Q: What does RPBE on r2SCAN geometries give for vacancy-mediated migration of Mn in B2Ti (space group P6/mmm) (on the Ti sublattice, in a pair with one Ti vacancy) (remark: not checked against measurements; activation energies built on it missed their lab check)?
A: The barrier to migration parallel to the (001) plane is 5.28 eV, the upper bound on the migration barrier for three-dimensional diffusion is 8.31 eV and the E_saddle,max (solute hops) − E_min (solute–vacancy pair) is 3.35 eV.

Q: What does optB86b-vdW on r2SCAN geometries give for vacancy-mediated migration of Ge in AlIr (space group Pm-3m) (on the Al sublattice, in a pair with one Al vacancy) (remark: not checked against measurements; an upper bound; activation energies built on it missed their lab check)?
A: The barrier to long-range 3D migration is 2.26 eV and the E_saddle,max (solute hops) − E_min (solute–vacancy pair) is 1.43 eV.

Q: What does optB86b-vdW on r2SCAN geometries give for vacancy-mediated migration of Os in Si2Ti (space group Cmcm) (substituting for Ti, with an Ti vacancy partner, cell setting a < c < b) (remark: not checked against measurements; an upper bound; activation energies built on it missed their lab check)?
A: The migration barrier Em (∥ [100]) is 4.15 eV, the upper-bound migration barrier for diffusion in the (010) plane is 4.72 eV, the upper bound on the migration barrier for three-dimensional diffusion is 6.28 eV and the E_saddle,max (solute hops) − E_min (solute–vacancy pair) is 3.67 eV.

Task: estimate the RPBE on r2SCAN geometries result for vacancy-mediated migration of Nb in Al2Au (space group Fm-3m) (on the Al sublattice, in a pair with one Al vacancy) (remark: not checked against measurements; activation energies built on it missed their lab check).
Answer: barrier to long-range 3D migration 1.54 eV and E_saddle,max (solute hops) − E_min (solute–vacancy pair) 1.54 eV

Q: What does RPBE on r2SCAN geometries give for Bi migration by the vacancy mechanism in HfB2 (space group P6/mmm) (on Hf's site, paired with a vacancy of Hf) (remark: not checked against measurements; an upper bound; activation energies built on it missed their lab check)?
A: The barrier to migration parallel to the (001) plane is 5.69 eV, the upper bound on the migration barrier for three-dimensional diffusion is 8.44 eV and the E_saddle,max (solute hops) − E_min (solute–vacancy pair) is 1.33 eV.

Q: What does optB86b-vdW on r2SCAN geometries give for vanadium interstitial migration in NTa (space group P-62m) (remark: not checked against measurements)?
A: The barrier to migration parallel to the (001) plane is 1.25 eV and the barrier to long-range 3D migration is 1.47 eV.

Q: What does DFT (r2SCAN) give for vacancy-mediated migration of Rh in Ir (space group Fm-3m) (on the Ir sublattice, in a pair with one Ir vacancy) (remark: not checked against measurements)?
A: The barrier to long-range 3D migration is 2.65 eV, the E_saddle,max (solute hops) − E_min (solute–vacancy pair) is 2.29 eV and the vacancy–solute binding energy, positive for attraction is 0.01 eV.

Q: What does hybrid DFT (HSE06) give for Ar migration by the interstitial mechanism in zinc-blende InP (space group F-43m) (path: the lowest for long-range travel, charge 0)?
A: The activation energy for migration is 1.02 eV.

Task: estimate the DFT (r2SCAN) result for vacancy-mediated migration of Zr in Al3Ru2 (space group I4/mmm) (on the Al sublattice, in a pair with one Al vacancy) (remark: not checked against measurements; a lower, disordered structure isn't counted; an upper bound; activation energies built on it missed their lab check).
Answer: barrier to migration parallel to the (001) plane 1.52 eV, upper bound on the migration barrier for three-dimensional diffusion 3.92 eV and E_saddle,max (solute hops) − E_min (solute–vacancy pair) 0.77 eV

Q: What does RPBE on r2SCAN geometries give for vacancy-mediated migration of Pd in RuTi (space group Pm-3m) (on the Ti sublattice, in a pair with one Ti vacancy) (remark: not checked against measurements; an upper bound; activation energies built on it missed their lab check)?
A: The barrier to long-range 3D migration is 2.38 eV and the E_saddle,max (solute hops) − E_min (solute–vacancy pair) is 2.31 eV.

Q: What does optB86b-vdW on r2SCAN geometries give for vacancy-mediated migration of Zn in CW2 (space group P-31m) (on the W sublattice, in a pair with one W vacancy) (remark: not checked against measurements; activation energies built on it missed their lab check)?
A: The migration barrier Em (∥ [001]) is 2.76 eV, the upper bound on the migration barrier for three-dimensional diffusion is 3.27 eV and the E_saddle,max (solute hops) − E_min (solute–vacancy pair) is 2.42 eV.

Q: What does DFT (r2SCAN) give for Be migration by the vacancy mechanism in TaC (space group Fm-3m) (on Ta's site, paired with a vacancy of Ta) (remark: not checked against measurements; the lowest pair isn't fully relaxed; activation energies built on it missed their lab check)?
A: The barrier to long-range 3D migration is 4.13 eV and the E_saddle,max (solute hops) − E_min (solute–vacancy pair) is 4.13 eV.

Task: estimate the DFT (r2SCAN) result for Ag migration by the vacancy mechanism in ScAl (space group Pm-3m) (on Al's site, paired with a vacancy of Al) (remark: not checked against measurements; the whole cell distorts, so it may depend on the cell's size; an upper bound; activation energies built on it missed their lab check).
Answer: barrier to long-range 3D migration 2.71 eV and E_saddle,max (solute hops) − E_min (solute–vacancy pair) 2.33 eV

Task: estimate the optB86b-vdW on r2SCAN geometries result for Sn interstitial migration in B2Nb (space group P6/mmm) (remark: not checked against measurements).
Answer: barrier to migration parallel to the (001) plane 2.19 eV, upper bound on the migration barrier for three-dimensional diffusion 4.65 eV, solution energy at the highest saddle point, relative to bulk Sn 14.80 eV, true interstitial energy above the ground-state configuration on a host lattice site 0.70 eV and migration barrier for purely interstitial diffusion, without occupying a host lattice site 4.02 eV

Task: estimate the DFT (PBEsol) result for diffusion of the Ti vacancy along the Σ5 (001) twist grain boundary in rock-salt TiN (remark: not checked against measurements).
Answer: ΔEm ([310]) 1.74 eV, ΔEm ([-130]) 1.74 eV, minimum migration barrier over directions, relative to the bulk value -2.27 eV and migration barrier in the easiest direction minus the bulk's, plus the segregation energy -3.17 eV

Q: What does RPBE give for diffusion of the interstitial B along the coincidence interface of tetragonal MoSi2(110) with Ta-terminated WC-type TaN(0001) (domain-matched at 4:9 surface unit cells, 0.1° twist, TaN carrying strains of 2.8% and 2.5%) (remark: the same calculation in r2SCAN missed its lab check; an idealized interface)?
A: The ΔEm ([-111]) is 1.72 eV, the migration barrier in the plane, perpendicular to [-111] is 2.20 eV, the minimum migration barrier over directions, relative to the bulk value is -0.08 eV and the migration barrier in the easiest direction minus the bulk's, plus the segregation energy is -1.85 eV.

Task: estimate the DFT (r2SCAN) result for Al vacancy migration in Al3Nb (space group I4/mmm) (self-diffusion) (remark: not checked against measurements; activation energies built on it missed their lab check).
Answer: barrier to migration parallel to the (001) plane 1.04 eV and upper bound on the migration barrier for three-dimensional diffusion 1.32 eV

Q: What does optB86b-vdW on r2SCAN geometries give for vacancy-mediated migration of Pt in AlOs (space group Pm-3m) (on the Al sublattice, in a pair with one Al vacancy) (remark: not checked against measurements; a lower, disordered structure isn't counted; an upper bound; activation energies built on it missed their lab check)?
A: The barrier to long-range 3D migration is 4.03 eV and the E_saddle,max (solute hops) − E_min (solute–vacancy pair) is 1.52 eV.

Q: What does DFT (r2SCAN) give for Li migration by the interstitial mechanism in VN (space group P-6m2) (remark: not checked against measurements; a structure wasn't relaxed in its final electronic state)?
A: The migration barrier Em (∥ [001]) is 3.46 eV, the upper bound on the migration barrier for three-dimensional diffusion is 4.58 eV and the solution energy at the highest saddle point, relative to bulk Li is 6.78 eV.

Task: estimate the RPBE result for diffusion of the W vacancy along the (112)[1-10] symmetric tilt grain boundary in C11b WSi2 (remark: not checked against measurements; may depend on the cell's width).
Answer: ΔEm ([11-1]) 3.52 eV, minimum migration barrier over directions, relative to the bulk value -2.23 eV and migration barrier in the easiest direction minus the bulk's, plus the segregation energy -2.97 eV

Task: estimate the hybrid DFT (HSE06) result for Si interstitial migration in BN (space group F-43m) (path: the lowest for long-range travel, charge 0) (remark: not checked against measurements).
Answer: activation energy for migration 5.97 eV, migration volume (positive if pressure raises the barrier) 2.6 Å3, biaxial strain sensitivity of the activation energy for migration, (001) plane, tension positive, signed minimum over orientations -145 meV/%, strain derivative of the migration barrier for biaxial strain in the (001) plane (tensile positive), maximum over orientations -82 meV/%, (∂Em/∂ε)_min over orientations, uniaxial stress along [110], tension positive -499 meV/% and max. dE_m/dε over orientations (uniaxial stress ∥ [110], tensile ε > 0) 352 meV/%

Task: estimate the RPBE on r2SCAN geometries result for vacancy-mediated migration of Zr in NV2 (space group P-31m) (substituting for V, as a complex with a vacant V site) (remark: not checked against measurements; activation energies built on it missed their lab check).
Answer: migration barrier Em (∥ [001]) 2.53 eV, upper bound on the migration barrier for three-dimensional diffusion 2.55 eV and E_saddle,max (solute hops) − E_min (solute–vacancy pair) 1.80 eV

Q: What does optB86b-vdW on r2SCAN geometries give for Be interstitial migration in CW (space group P-6m2) (remark: not checked against measurements)?
A: The barrier to migration parallel to the (001) plane is 5.15 eV, the upper bound on the migration barrier for three-dimensional diffusion is 6.57 eV and the solution energy at the highest saddle point, relative to bulk Be is 5.91 eV.

Task: estimate the RPBE on r2SCAN geometries result for Pt migration by the vacancy mechanism in RuSi (space group Pm-3m) (on Ru's site, paired with a vacancy of Ru) (remark: not checked against measurements; an upper bound; activation energies built on it missed their lab check).
Answer: barrier to long-range 3D migration 3.65 eV and E_saddle,max (solute hops) − E_min (solute–vacancy pair) 2.59 eV

Task: estimate the HSE06 on r2SCAN geometries result for Ni migration by the vacancy mechanism in ZrC (space group Fm-3m) (on Zr's site, paired with a vacancy of Zr) (remark: not checked against measurements; a lower path may be missing; a hybrid on so coarse a k-mesh is unreliable in a metal; activation energies built on it missed their lab check).
Answer: barrier to long-range 3D migration 5.54 eV

Q: What does hybrid DFT (HSE06) give for Ti interstitial migration in cubic O3Y2 (path: the lowest for long-range travel, charge +2) (remark: not checked against measurements)?
A: The activation energy for migration is 2.16 eV and the migration volume (positive if pressure raises the barrier) is 3.9 Å3.

Task: estimate the RPBE on r2SCAN geometries result for Ta interstitial migration in Pd2Si (space group P-62m) (remark: not checked against measurements).
Answer: migration barrier Em (∥ [001]) 2.15 eV, upper bound on the migration barrier for three-dimensional diffusion 3.14 eV and solution energy at the highest saddle point, relative to bulk Ta 3.43 eV

Task: estimate the DFT (r2SCAN) result for diffusion of the pair of substitutional Ru and a vacancy on Cu sites along the (112)[1-10] symmetric tilt grain boundary in θ-CuAl2 (remark: not checked against measurements; a path might leave an antisite behind; a lower path may exist).
Answer: ΔEm ([1-10]) 2.72 eV, ΔEm ([11-1]) 2.72 eV, minimum migration barrier over directions, relative to the bulk value 0.85 eV and migration barrier in the easiest direction minus the bulk's, plus the segregation energy -0.72 eV

Task: estimate the DFT (r2SCAN) result for vacancy-mediated migration of Au in MoP (space group P-6m2) (on the P sublattice, in a pair with one P vacancy) (remark: not checked against measurements; activation energies built on it missed their lab check).
Answer: barrier to migration parallel to the (001) plane 1.75 eV, upper bound on the migration barrier for three-dimensional diffusion 3.94 eV and E_saddle,max (solute hops) − E_min (solute–vacancy pair) 1.66 eV

Task: estimate the PBEsol on r2SCAN geometries result for vacancy-mediated migration of Nb in CMo2 (space group Pbcn) (substituting for Mo, with an Mo vacancy partner, cell setting a < c < b) (remark: not checked against measurements; activation energies built on it missed their lab check).
Answer: migration barrier Em (∥ [100]) 2.73 eV, upper bound on the migration barrier for three-dimensional diffusion 2.76 eV and E_saddle,max (solute hops) − E_min (solute–vacancy pair) 2.34 eV

Task: estimate the optB86b-vdW on r2SCAN geometries result for La migration by the vacancy mechanism in Ta2N (space group P-31m) (on Ta's site, paired with a vacancy of Ta) (remark: not checked against measurements; activation energies built on it missed their lab check).
Answer: barrier to migration parallel to the (001) plane 4.27 eV, upper bound on the migration barrier for three-dimensional diffusion 4.56 eV and E_saddle,max (solute hops) − E_min (solute–vacancy pair) 4.27 eV

Task: estimate the RPBE on r2SCAN geometries result for vacancy-mediated migration of Os in AlRu (space group Pm-3m) (on the Al sublattice, in a pair with one Al vacancy) (remark: not checked against measurements; an upper bound; a lower path may be missing; activation energies built on it missed their lab check).
Answer: barrier to long-range 3D migration 4.09 eV and E_saddle,max (solute hops) − E_min (solute–vacancy pair) 2.28 eV